Calculated properties

compound & system & functional & remark & ionisation energy (face with the higher vacuum level) [eV] & ionisation energy (face with the lower vacuum level) [eV] & electron affinity (face with the higher vacuum level) [eV] & electron affinity (face with the lower vacuum level) [eV] & theoretical band gap (counting any surface states) [eV] \\
\hline
m-Hf0.5Zr0.5O2 (011) slab in vacuum (P21/c, 8 cation layers) & alternating Hf/Zr layers, coverage of 3 HCl per 38 Å² surface cell on each side & r²SCAN+rVV10 & not checked against measurements; some molecules are loosely bound and turn easily; sensitive to the arrangement of H; the k-mesh can miss a band edge & 7.97 & 7.19 & 4.42 & 3.64 & 3.55 \\